Computed values

bixbyite In2O3 (Ia-3), F on O's site next to N on O's site, charge 0 / DFT-r2SCAN / Bader charge on a single In atom at 1.7 Å from the defect centre: 1.86 e / Bader charge on a single In atom at 1.8 Å from the defect centre: 1.84 e / q_Bader(O) averaged over 2 atoms 2.8 Å from the defect center: -1.29 e / Bader charge on a single O atom at 3.0 Å from the defect centre: -1.29 e / q_Bader(In) averaged over 2 atoms 3.1 Å from the defect center: 1.87 e / q_Bader(O) averaged over 3 atoms 3.2 Å from the defect center: -1.28 e